According to r²SCAN with HSE06 band edges, a manganese-on-gallium substitution (Mn_Ga) in triclinic As26 Ga27 N1 in P1 (Wyckoff position 1a at (0.7, 0.38, 0.38), chemical potentials most favourable to the defect) (remark: further charges may be stable) has an E_form at the VBM (q = -1) of 0.78 eV.

According to r²SCAN, tetragonal Ag4 Au4 Ge1 in I4/mmm has a main component V_zz of the EFG tensor at Au of -2.99 ×10²¹ V/m², an electric field gradient asymmetry η at the gold nucleus of 0.14, an absolute value of the nuclear quadrupole coupling constant of gold of 39.6 MHz and an Au NQR frequency ν_NQR (highest line) of 19.9 MHz.

At the HSE06+SOC level, holes in Ba(ClO4)2·3H2O in P63/m (remark: The holes are so heavy that they may hop rather than move in bands, which the calculation assumes) shows a max. power factor/τ (T = 600 K) of 11 ×10¹⁰ W/(m K² s) and a max. power factor/τ (T = 900 K) of 8.8 ×10¹⁰ W/(m K² s).

At the r²SCAN level, tetragonal Pt2 Sn1 in I4/mmm shows a main component V_zz of the EFG tensor at Pt of 24.4 ×10²¹ V/m² and an electric field gradient asymmetry η at the platinum nucleus of 0.00.

According to r²SCAN, orthorhombic Ba5 Pd1 Sr1 in Immm has a main component V_zz of the EFG tensor at Sr of -2.15 ×10²¹ V/m², an electric field gradient asymmetry η at the strontium nucleus of 0.67, an absolute value of the nuclear quadrupole coupling constant of strontium of 15.9 MHz, a Sr NQR frequency ν_NQR (highest line) of 2.55 MHz, a main component V_zz of the EFG tensor at Pd of -5.60 ×10²¹ V/m² and an electric field gradient asymmetry η at the palladium nucleus of 0.03.

According to HSE06, S vacancy in 3R-MoSeS in R3m has a (−1/−2) defect level above the top of the valence band of 1.23 eV and a (−1/−2) defect level below the bottom of the conduction band of 0.14 eV.

At the r²SCAN+rVV10 with HSE06 band edges level, the InSb(111)A [F-43m]/SiS2(100) [Ibam] heterojunction shows a valence band offset E_v(InSb) − E_v(SiS2) of 2.71 eV and a conduction band offset E_c(InSb) − E_c(SiS2) of -1.09 eV.

At the r²SCAN level, MoOF2 in Immm shows an asymptotic Curie temperature of 630 K.